Calculated properties

TiTa4C4 (I4/m) / GGA-PBEsol / DOS near EF (about ±0.4 eV): 0.406 states/eV per atom